First-principles data

We ran HSE06+D3(BJ) on Zn2HgSe3 (P1) and found that its calculated band gap is 1.0 eV. We ran Stillinger-Weber (force field) on orthorhombic Cd5ZnS4Te2 (#25) and found that its shear modulus (Hill average) is 32.35 GPa, its Young's modulus (Hill average) is 82.06 GPa, its highest zone-centre vibration of the computed cell is 415.6 cm⁻¹, its Poisson's ratio (Hill average) is 0.269, its longitudinal speed of sound in a polycrystal is 4.419 km/s and its transverse speed of sound in a polycrystal is 2.486 km/s. We ran PET-MAD-S 1.6 (machine-learned potential) on a neutral Ag vacancy in Pd3Ag (Cmmm) (32-atom cell, Ag-rich) and found that its formation energy is 1.3 eV. When a substitutional Al impurity at the Sn site (Al_Sn) in hexagonal MoReSn2S8 (#187) (25% Al) is calculated with rVV10, the density of states within about 0.4 eV of the Fermi level is 0.358 states/eV per atom. When the (10-10) facet of trigonal Pd7Cu4Ga (#164) (7.3 Å film) is calculated with r²SCAN+rVV10 (remark: doubtful), the density of states within about 0.2 eV of the Fermi level is 0.485 states/eV per atom. We ran HSE06 hybrid DFT on Te substituting for Sb in InGa4As4Sb (Imm2) (1 in 5) (remark: doubtful) and found that its substitution energy is 0.5 eV. When tetragonal Hf4CuGa (#124) is calculated with PET-OMat-S (machine-learned potential), the formation energy is -0.2 eV per atom. We ran HSE06 hybrid DFT on Y3Ag2Al7 (R-3m) and found that its formation energy is -0.5 eV per atom. We ran r2SCAN meta-GGA on the (100) facet of orthorhombic Nb2CN (#44) (4.5 Å film) and found that its mean distance to the nearest neighbour is 2.094 Å, its distance between the film's outermost nuclei is 2.778 Å and its shortest distance between two atoms is 2.020 Å. When the (100) surface of InGa4Al (C2/m) (6.8 Å film) is calculated with DFT (PBEsol), the surface energy is 0.5 J/m². We ran HLE16 on the (11-20) facet of trigonal KMnVF6 (#149) (10.9 Å film) and found that its largest spin moment on one atom is 4.732 μB. When the (11-20) facet of rhombohedral Mo2Ru5 (#166) (5.4 Å film) is calculated with r2SCAN meta-GGA, the work function is 4.4 eV. When tetragonal HfZrSn (#129) is calculated with DFT (PBEsol), the density of states within about 0.2 eV of the Fermi level is 0.711 states/eV per atom. We ran PET-OMAD-S (machine-learned potential) on orthorhombic Ru3Ir (#44) and found that its volume is 13 Å³ per atom. When a neutral Te-on-I antisite defect (Te_I) in tetragonal Cs2TeCl4I2 (#87) (36-atom cell) is calculated with r2SCAN meta-GGA, the net spin moment of the cell is 1 μB and the largest spin moment on one atom is 0.574 μB. When YGaO3 (R-3c) is calculated with HSE06 hybrid DFT, the density is 6.276 g/cm³, the mean distance to the nearest neighbour is 2.012 Å, the lattice constant a is 5.419 Å, the lattice constant c is 12.90 Å and the mean distance from Y to its 3 nearest neighbours is 2.206 Å. When rhombohedral ordered Sc0.625In0.375N (#160) is calculated with HSE06 hybrid DFT, the calculated widest gap near the Fermi level is 1.815 eV and the calculated gap between filled and empty levels is 1.815 eV. We ran HSE06 hybrid DFT on the (001) facet of monoclinic PbCdOCl2 (#14) (8.9 Å film) and found that its calculated smallest direct gap is 3.685 eV. We ran PET-OMat-S (machine-learned potential) on a neutral P-site vacancy (V_P) (site 1 of 6) in monoclinic In3Ga2AlP6 (#6) (24-atom cell, from the pure elements) and found that its formation energy is 2.3 eV. We ran SevenNet-0 (machine-learned potential) on a neutral Ga vacancy (site 1 of 2) in NaAgGa2S4 (I-4) (32-atom cell, from the pure elements) and found that its formation energy is 4.3 eV. When the (010) facet of monoclinic VMo4 (#12) (4.4 Å film) is calculated with r2SCAN meta-GGA, the density of states within about 0.2 eV of the Fermi level is 1.133 states/eV per atom. When the (110) facet of cubic RhAsS (#198) (8.1 Å film) is calculated with DFT-LDA (remark: doubtful), the work function is 4.8 eV. When Pt substituting for Rh (site 2 of 3) in Mg4FeRh5 (P4/mmm) (10% Pt) is calculated with DFT (PBEsol), the density of states within about 0.4 eV of the Fermi level is 0.655 states/eV per atom, the spin polarisation near the Fermi level is -8.56 %, the net spin moment of the cell is 8.61 μB and the largest spin moment on one atom is 3.252 μB. We ran DFT (PBEsol) on monoclinic Ag7Au2Cu (#6) and found that its formation energy is 0.0 eV per atom. We ran r2SCAN meta-GGA on InAl5P2Sb4 (P1) and found that its calculated widest gap near the Fermi level is 0.749 eV and its calculated gap between filled and empty levels is 0.749 eV. We ran HSE06 hybrid DFT on the (100) facet of orthorhombic BaSrCdPBi (#36) (4.6 Å film) and found that its mean distance to the nearest neighbour is 2.822 Å, its distance between the film's outermost nuclei is 2.449 Å and its shortest distance between two atoms is 2.587 Å. We ran DFT (PBEsol) on cubic MgHfNi4 (#216) and found that its density of states within about 0.4 eV of the Fermi level is 0.761 states/eV per atom. When the (100) facet of tetragonal Ni2Si (#129) (8.5 Å film) is calculated with r²SCAN+rVV10, the surface energy is 2.3 J/m². When a substitutional Sn impurity at the Sb site (Sn_Sb) (next to 3 Ag) in hexagonal Ba2AgAuSb2 (#187) (1 in 8) is calculated with r²SCAN+SOC, the density of states within about 0.4 eV of the Fermi level is 0.229 states/eV per atom. We ran TM on tetragonal AuAg2In (#139) and found that its density of states within about 0.2 eV of the Fermi level is 0.305 states/eV per atom and its mean Fermi velocity is 11.14 10⁵ m/s. We ran r2SCAN meta-GGA on tetragonal Sc4CNO2 (#139) and found that its lattice constant a is 4.522 Å and its lattice constant c is 8.971 Å. We ran HSE06 hybrid DFT on orthorhombic ZrPd8 (#71) and found that its density of states within about 0.4 eV of the Fermi level is 0.587 states/eV per atom.